With HSEsol, we obtain for orthorhombic AgCo2NiF8 in Cmmm, no. 65 (remark: not the ground state) a largest local magnetic moment (spin contribution) of 2.850 μB.

Calculations on orthorhombic WNiAl in Cmmm, no. 65 with DFT (PBEsol) yield a B_0 of 218 GPa.

Calculations on cubic TiAuZn2(110) surface in F-43m, no. 216 (film thickness 8.8 Å) with rev-vdW-DF2 (remark: doubtful: it includes the strain energy of another functional's geometry) yield a surface energy per unit area of 1.40 J m⁻².

Calculations on monoclinic MgAgInSe3(010) surface in Cm, no. 8 (film thickness 4.2 Å) with optB88-vdW yield an ionisation energy of 5.84 eV.

With r2SCAN+rVV10+SOC, we obtain for an isolated sheet of 14H polytype of PbI2 (number of layers: 1) a cleavage energy of 0.19 J m⁻².

Calculations on tetragonal CaPdCuGa2(100) surface in I-4m2, no. 119 (film thickness 6.4 Å) with r2SCAN meta-GGA yield an avg. NN distance r_NN of 2.549 angstrom, a separation of the film's two opposite outermost atomic planes of 4.585 angstrom and a minimum atomic pair distance r_min of 2.343 angstrom.

With SevenNet-0 (machine-learned potential), we obtain for orthorhombic PtAg2Cu3(110) surface in Pmmm, no. 47 (film thickness 8.8 Å) a surface energy per unit area of 1.03 J m⁻².

With DFT (PBEsol), we obtain for a silicon substitutional on aluminum (Si_Al) in orthorhombic Ca5Ag2Al in Fmmm, no. 69 (1/4 substitution) an energy of substitution of -0.51 eV.

Calculations on tetragonal Ca3Cu2O4Br2 in I4/mmm, no. 139 with DFT-LDA yield an electronic DOS in a window of about ±0.4 eV centered on the Fermi energy of 0.142 states/eV per atom.

With DFT-LDA, we obtain for a neutral B interstitial in NiAuAgIn2 in P3m1 (30-atom cell) (remark: doubtful: the cells may differ in a second way, such as a distortion that only some of them made, so their differences needn't come from the stated change) an electronic DOS in a window of about ±0.4 eV centered on the Fermi energy of 0.445 states/eV per atom.

Calculations on a cadmium substitutional on indium (Cd_In) (next to 1 In and 3 Se) in monoclinic In2GaSe3 in C2/m, no. 12 (1/12 substitution) with TM (remark: doubtful: it includes the strain energy of another functional's geometry) yield an energy of substitution of 0.99 eV.

With DFT (PBEsol), we obtain for a neutral silicon-on-germanium antisite defect (Si_Ge) (site 1 of 4) in triclinic GeSiC in P1, no. 1 (48-atom supercell) an electronic DOS in a window of about ±0.4 eV centered on the Fermi energy of 0.150 states/eV per atom.

With PBEsol+DMFT, we obtain for tetragonal ordered Hf0.8Ti0.2Zn(101) surface in P4/mmm, no. 123 (film thickness 6.3 Å) a maximum long-time d-shell magnetic moment in the paramagnetic phase of 0.429 μB, a highest instantaneous on-site magnetic moment of the d electrons of 1.791 μB and a m*/m_band of 1.076.

Experimentally, Al2O3 (α, R-3c) has a formation enthalpy of -1669.8 kJ/mol, or -3.4613 eV/atom (298 K). With PBEsol+D3(BJ), we obtain for θ-Al2O3 in C2/m, no. 12 (remark: doubtful: it includes the strain energy of another functional's geometry) a formation energy from the elements of -3.06 eV atom⁻¹.

With PET-OMAD-S (machine-learned potential), we obtain for monoclinic Ga3AlNP3 in Cm, no. 8 a cell volume per atom of 17.9 Å^3/atom.

Calculations on tetragonal LiAlSe2(110) surface in I-42d, no. 122 (film thickness 8.3 Å) with HSEsol yield an electron affinity of 3.03 eV.

With r2SCAN meta-GGA, we obtain for a neutral O vacancy (6-fold site) in Sr2MgRhO6 in I4/m (30-atom cell) (remark: not the ground state; doubtful) an electronic DOS in a window of about ±0.4 eV centered on the Fermi energy of 0.288 states/eV per atom, a spin polarization near the Fermi level of -84.45 % and a total magnetic moment per cell of 7 μB.

Calculations on MgHgZn2S4 in Cm with PBEsol+D3(BJ) (remark: doubtful: it includes the strain energy of another functional's geometry) yield a formation energy from the elements of -0.82 eV atom⁻¹.

With DFT (PBEsol), we obtain for a neutral titanium monovacancy (V_Ti) (14-fold site) in orthorhombic Ti4ZnN2 in Cmcm, no. 63 (42-atom supercell) an electronic DOS in a window of about ±0.4 eV centered on the Fermi energy of 0.527 states/eV per atom.

With B1WC, we obtain for a tellurium substitutional on bromine (Te_Br) in orthorhombic Sc2S2BrI in Pmm2, no. 25 (1/4 substitution) a calculated energy gap between occupied and unoccupied states of 1.253 eV, a total magnetic moment per cell of 1 μB and a largest local magnetic moment (spin contribution) of 0.542 μB.

Calculations on a (110) film of TaNbVW (about 11 Å thick, with Hf for the outermost Nb) with r2SCAN meta-GGA yield an electronic DOS in a window of about ±0.2 eV centered on the Fermi energy of 1.294 states/eV per atom.

With HSE06 hybrid DFT, we obtain for monoclinic ordered Sn0.4Ge0.3Si0.3 in Cm, no. 8 a calculated energy gap between occupied and unoccupied states of 0.072 eV.

With r2SCAN meta-GGA, we obtain for Tl2InN3O6 in C2 (remark: doubtful: the cell and its end members may not have kept one structure) an energy of mixing ΔE_mix (reference states: TlNO2 and InNO2, both in space group P3121) of -1.581 meV atom⁻¹.

Calculations on tetragonal Zr4ZnGa(101) surface in P4/mcc, no. 124 (film thickness 6.1 Å) with r2SCAN meta-GGA yield an electronic DOS in a window of about ±0.2 eV centered on the Fermi energy of 1.104 states/eV per atom.

With HISS, we obtain for rhombohedral BaPd2Au(11-20) surface in R-3m, no. 166 (film thickness 9.2 Å) a calculated energy band gap of 0.00 eV.

Calculations on a neutral phosphorus-on-iron antisite defect (P_Fe) (11-fold site) in hexagonal ZrFe6P4 in P-6m2, no. 187 (33-atom supercell, referenced to the pure elements) with r2SCAN meta-GGA yield an energy of formation of 2.07 eV.

With MACE-MPA-0 (machine-learned potential), we obtain for tetragonal Sm2CrMoO8 in I-4m2, no. 119 an elastic Debye temperature θ_D of 345.8 K.

With PBEsol+DMFT, we obtain for trigonal BaRuPtO6(11-20) surface in P312, no. 149 (film thickness 10.5 Å) a maximum long-time d-shell magnetic moment in the paramagnetic phase of 2.115 μB and a highest instantaneous on-site magnetic moment of the d electrons of 2.504 μB.

Calculations on KH2N in P21212 with r2SCAN meta-GGA yield a calculated largest E_g near the Fermi energy of 2.929 eV and a calculated energy gap between occupied and unoccupied states of 2.929 eV.

With HSE06 hybrid DFT, we obtain for tetragonal BaAu2GaSi(100) surface in P4/nmm, no. 129 (film thickness 9.1 Å) a WF of 3.61 eV.

Calculations on Hf3N2O3 in Cmc21 with r2SCAN meta-GGA yield a calculated largest E_g near the Fermi energy of 3.729 eV and a calculated energy gap between occupied and unoccupied states of 3.729 eV.

With DFT (PBEsol), we obtain for triclinic ordered Tl2S0.5Se0.5 in P-1, no. 2 a B_0 of 21 GPa.